Calculated properties

Task: estimate the LDA result for magnesium- and fluorine-doped TiO2 anatase (1 Mg in place of titanium and 2 F in place of oxygen in 8 formula units) (energetically most favorable arrangement found, no external stress, Cm space group, axes of the anatase parent cell with a ≤ b) (remark: the same calculation in r2SCAN+rVV10 missed its lab check).
Answer: polar soft-mode frequency ωSM along a 152 1/cm, polar soft-mode frequency ωSM along b 257 1/cm, soft TO mode frequency for E ∥ c 302 1/cm, ratio of the soft-mode dielectric strength to the ionic permittivity along a 0.19, fractional soft-mode contribution to ε_ion along b 0.45 and soft-mode share of the c-axis lattice permittivity 0.12

Q: What does r²SCAN+rVV10 give for perovskite SrTiO3 with 2 Ti replaced by Sn in a supercell of 8 formula units (one quasi-random cell, stress-free, space group Cmc21, pseudocubic axes a ≤ b ≤ c) (remark: this method missed its lab check; the cell is polar, so this may be a frozen ferroelectric's response; its symmetry isn't settled; omits the quantum motion that keeps real SrTiO3 non-polar)?
A: The polar soft-mode frequency ωSM along a is 128 1/cm, the polar soft-mode frequency ωSM along b is 16 1/cm, the soft TO mode frequency for E ∥ c is 16 1/cm, the ratio of the soft-mode dielectric strength to the ionic permittivity along a is 0.17, the fractional soft-mode contribution to ε_ion along b is 0.89 and the soft-mode share of the c-axis lattice permittivity is 0.89.